{"compound": "Zn2Cd4S5Se", "space_group": "P3m1", "system": "Au_Cd (site 1 of 4), 1 in 12", "method": "HSE06", "remark": "doubtful: the run may have ended in a false, metastable or unconverged electronic or spin state", "calculated largest eigenvalue gap in the neighborhood of the Fermi level [eV]": 1.155, "total spin moment per cell [Bohr magnetons]": 0.000, "largest on-site spin moment [Bohr magnetons]": 0.000}
{"compound": "Ga6Sr", "space_group": "P4/nbm", "method": "PBEsol", "formation energy from the elements [eV/atom]": -0.28}
{"compound": "Nb4C2SiSn", "space_group": "P-6m2", "method": "r²SCAN", "density of states within about 0.4 eV of the Fermi energy [states/eV per atom]": 0.452}
{"compound": "Ru3HfSc2", "space_group": "P4/mmm", "system": "H_i (q = 0), 24-atom cell, from the pure elements", "method": "MS0", "remark": "doubtful: it includes the strain energy of another functional's geometry", "energy of formation [eV]": -0.83}